At the RPBE//rev-vdW-DF2 level, the surface reaction CH2C(O)CHC(CH2)O(ads) + O(ads) → CH2C(O)CHC(CH)O(ads) + OH(ads) on Ru(0001) shows a barrier height from the separately adsorbed reactants of 1.99 eV.